DFT results

formula, symmetry, system, functional, mean transverse strain [%]
Cu3CS4, I-42m, -0.5% uniaxial strain along [001], DFT (r2SCAN), 0.190
Ti3Ru2Cu, P4/mmm, +1.6% uniaxial strain along [001], DFT (r2SCAN), -0.447
B11 TiAg, P4/nmm, +0.8% uniaxial strain along [110], DFT (r2SCAN), -0.313
LaCuO3, R-3c, -3% uniaxial strain along [0001], DFT (r2SCAN), 1.016
Mo5Ge3, I4/mcm, +1.5% uniaxial strain along [001], DFT (r2SCAN), -0.360
Al2 Ba1 Bi2 O7, #155, -2% [0001] uniaxial strain, hybrid DFT (HSE06), 0.341
Co1 In1 Ni2 Sb1, #187, +0.75% [1-100] uniaxial strain, DFT (r2SCAN), -0.267
I6 In2 La1 Na1, #146, -1.5% [0001] uniaxial strain, hybrid DFT (HSE06), 0.410
Ag1 Hf1 Pd1, #107, +1% [110] uniaxial strain, DFT (r2SCAN), -0.241
kesterite-type Cu2ZnGeTe4, -, +1% [001] uniaxial strain, DFT (r2SCAN), -0.350
P2 Sc1 Zr1, #166, -2.4% [0001] uniaxial strain, DFT (r2SCAN), 0.730
Al2 Co2 Ti1, #160, -2% [0001] uniaxial strain, DFT (PBEsol), 0.777